PbSnSe3, nanosheet, uniaxially strained in-plane by +2.4%, normal to a shortest lattice vector, remaining dimensions unchanged by PBE -> DOS within ~0.2 eV of EF 0.341 states/eV per atom
Sc2InN3 (No. 164) by PBE (remark: doubtful: it includes the strain energy of another functional's geometry) -> heat of formation -1.13 eV/atom